Calculated properties

PBEsol run on Ti₃RuCd₂ in No. 123 finished: elastic constant C13 = 112.5 GPa, elastic constant C33 = 127.9 GPa, elastic constant C44 = 70.72 GPa, largest spin moment on one atom = 0.532 μB, Poisson's ratio (Hill average) = 0.331, longitudinal speed of sound in a polycrystal = 4.973 km/s